- AlBe<sub>3</sub>RuB (space group R3m): HSE06 minimum direct CB1–CB2 splitting near the CBM (HSE06, up to 5 eV) 2.77 eV
- In3Se4 (space group Fd-3m): r2SCAN shear modulus 11 GPa, Young's modulus of elasticity 31 GPa
- TiCrBiPbO<sub>6</sub> (space group R3): r2SCAN+U shear modulus 77 GPa, Young's modulus of elasticity 197 GPa
- Zn<sub>2</sub>CuS<sub>2</sub>I (space group P3m1): HSE06 calculated energy gap 2.05 eV
- InGa3S4 (space group P63/mmc): HSE06 calculated energy gap 2.25 eV
- α-gadolinium metaborate: r2SCAN (remark: the magnetic order is undecided) largest atomic magnetic moment 6.88 Bohr magnetons, magnetization 0.83 T, energy by which FM order is favored over the best competing order 0.0 meV per magnetic atom
- Be<sub>2</sub>Si<sub>5</sub>H<sub>10</sub> (space group P-1): an independent-particle absorption spectrum (r2SCAN, shifted to HSE06's gap) calculated absorption onset relative to the band gap 0.34 eV, double refraction for 589 nm light 0.485, refractive index at 589 nm 2.00
- Co4PtGa5 (space group R-3m), gap: HSE06: Meep, on r2SCAN reticle-induced offset in best focus between two pitches 5.2 nm, dense L/S contrast of the mask 95.3 %
- Nb<sub>2</sub>Mg<sub>4</sub>O<sub>9</sub> (space group P-3c1): HSE06 calculated minimum direct band gap 5.38 eV, mass density 4.41 g cm⁻³, decomposition energy ΔE<sub>d</sub> (compound minus competing phases) -21 meV per atom
- Ga11Ti2V11O48 (space group P1): r2SCAN volume 9.8 Å³ per atom
- Ca3Y2Cu5O10 (space group P4/mmm), wavelength: 633, thickness: 10: r2SCAN, for the best-conducting or the mean polarisation lowest plasmon energy ħω_p (highest-conductivity or averaged polarization) 1.94 eV
- LiSbP2O7 (space group C2): HSE06, on the structure from r2SCAN ion-clamped dielectric constant from the HSE06 hybrid functional 3.26
- Li4Ag2Te3 (space group P-3m1): r2SCAN+D4 bulk elastic modulus 34 GPa
- In<sub>2</sub>LiAsSe<sub>2</sub> (space group I-4m2): r2SCAN net magnetic moment μ 0.00 μB/atom
- AlMg<sub>2</sub>AgS<sub>4</sub> (space group I-42m): DD-RSH-CAM with spin-orbit coupling calculated energy by which the lowest direct gap exceeds the band gap with the DD-RSH-CAM functional 0.20 eV
- Cu3Sb (space group P63/mmc): r2SCAN bulk elastic modulus 110 GPa
- Bi<sub>2</sub>TlTe<sub>3</sub> (space group P-3m1): r2SCAN+rVV10 mass density 8.19 g cm⁻³, decomposition energy ΔE<sub>d</sub> (compound minus competing phases) 84 meV per atom, cohesive energy of the solid 2.72 eV/atom, D(E<sub>F</sub>) 0.50 per eV per atom
- Zr2NiOsSb2 (space group P-4m2), (201) surface, no spin: r2SCAN (remark: may be polar) surface energy per unit area 1.81 J m⁻²
- YSiTe<sub>3</sub> (space group R-3): r2SCAN+rVV10 volume 33.1 Å³ per atom
- AlSc<sub>6</sub>B<sub>10</sub>S<sub>2</sub> (space group P-6m2): r2SCAN enthalpy of formation -0.95 eV/atom
- Al<sub>5</sub>Ag<sub>7</sub>Ca (space group Imm2): r2SCAN, from the optical spectrum plasma frequency of the conduction electrons 4.39 eV
- SbNOF6 (space group P21): BSE on r2SCAN linear dichroism at the O 1s absorption edge 9.51 Mb, BSE core-exciton binding energy of the first O K-edge peak 7.8 eV
- hafnium nitride (space group P6<sub>3</sub>/mmc): r2SCAN shear modulus 170 GPa, Young's modulus of elasticity 424 GPa; vs lab value: HfN (Fm-3m): shear modulus = 141 GPa (isotropic average); HfN (rock salt, Fm-3m): Young's modulus = 498 GPa (orientation average from single-crystal elastic constants)
- WTi<sub>2</sub>C<sub>3</sub> (space group P-3m1), spin-orbit: if heavy: Eliashberg theory (on r2SCAN's linear response, with PBEsol's spin-orbit correction) superconducting T<sub>c</sub> within the isotropic approximation to Eliashberg theory 10.6 K, anisotropic Eliashberg T<sub>c</sub> (r2SCAN, with any spin-orbit correction) 10.9 K, electron-phonon interaction constant λ 0.96, α²F-weighted log-average phonon energy from r2SCAN, including any correction for SOC 18.4 meV, linear specific heat coefficient γ<sub>el</sub> (r2SCAN, incl. any SOC correction) 7.44 mJ/(mol K²), London magnetic penetration depth of the defect-free crystal (r2SCAN plus any SOC correction) 58 nm